[a mean-field microkinetic model on rev-vdW-DF2 (worse than guessing on published processes)] thermal ALD of Ru on Ru(10-11) from Ru(CH2CHCHCH2)(PhEt), then H2, doses: 10 Pa for 2 s then 100 Pa for 10 s, with 5 s purges, PhEt: ethylbenzene (remark: this model missed its lab check; the precursor already loosens a ligand as it lands; the model has no sink for the precursor's carbon, so any that stays limits growth; no growth of Ru, with solid C favoured; that may be false, as this functional puts deposition too far uphill): net Ru growth per cycle (100 °C) = 0.00 atoms/nm², net Ru growth per cycle (200 °C) = 0.0082 atoms/nm², net Ru growth per cycle (300 °C) = 0.00 atoms/nm², net Ru growth per cycle (400 °C) = 0.022 atoms/nm²